bare NiAl(110), C atom (in CF2; bonded to 2 F, and to Ni of the surface) of reacted CF3 (split into CF2 (on Ni) and F (on Al)), coverage 1.08 per nm² by r2SCAN ΔSCF on r2SCAN+rVV10 geometries (remark: not checked against measurements; other products may be lower) -> C 1s chemical shift from carbon bonded to 4 H in the free CH4 molecule, vacuum-referenced by adding the adsorbate-free surface's work function 1.24 eV, initial-state C 1s CLS vs C bonded to 4 H in CH4(g), after adding Φ of the adsorbate-free surface 6.86 eV, core-hole relaxation component of the carbon 1s binding energy shift relative to C bonded to 4 H in an isolated CH4 molecule, vacuum-aligned by adding the work function of the adsorbate-free slab -5.62 eV
C40 TaSi2 in P6222 by RPBE (remark: not checked against measurements) -> squared Drude plasma frequency (ħω_p)² along a 10.3 eV², (ħω_p,c)² 15.9 eV²
zinc-blende SiGe in F-43m, C on Si's site next to a vacancy of Si, an ordered alloy, charge +1, spin 1/2, about Cs symmetry, nucleus: Ge with 3 Si at 2.40 to 2.43 Å, 4.16 Å from the atom with the most spin by PBEsol on HSE06 geometries (remark: sensitive to the k-mesh) -> integrated spin magnetization in the atom's Voronoi volume 0.133 electrons
ferroelectric o-phase (Pca21) Hf0.5Zr0.5O2 (001) layer between two grounded O-terminated IrO2 (100) contacts, 8 cation planes thick, ordered alloy, rutile IrO2 strained to fit the film, abrupt single-domain model, polarization counted from cubic fluorite by TASK on r2SCAN+rVV10 geometries (remark: not checked against measurements; the film became distorted at an interface) -> out-of-plane electric field in the film (negative when opposite to the polarization) -10.7 MV/cm
Te(SiMe3)2 adsorbed on bare Cu(111), undissociated, 0.67 molecules/nm² by vdW-DF2 -> closest bonding distance of adsorbate Te to surface Cu 2.95 Å
diamond-cubic Ge in Fd-3m, C on Ge's site next to N on Ge's site, at the measured lattice, charge -1, atom: Ge with 1 N at 1.94 Å and 3 Ge at 2.46 to 2.52 Å, 1.9 Å from the defect by r²SCAN -> ground-state q_Bader(Ge) 0.51 e, Bader charge difference Δq of Ge (defective minus pristine crystal) 0.51 e
gaseous Hf(NH2)(NMe2)3⁻, doublet, anion of: amidotris(dimethylamido)hafnium by ωB97X-D3(BJ) (remark: the ion is at best metastable) -> vibrational zero-point energy 7.268 eV
rutile SnO2 in P42/mnm, Fe on Sn's site, charge -1, spin 5/2, about D2h symmetry, nucleus: O with 2 Sn at 2.04 Å and 1 Fe at 2.05 Å, 2.05 Å from the atom with the most spin, mean of 2 alike by HSE06 -> ¹⁷O Fermi contact term -13.9 MHz, oxygen-17 anisotropic hyperfine constant b, defined by A∥ = a + 2b -2.12 MHz, ¹⁷O C_Q 6.12 MHz, asymmetry of the EFG tensor 0.29, integrated spin magnetization in the atom's Voronoi volume 0.084 electrons, l = 0 projected spin population in the atom's PAW sphere 0.008 electrons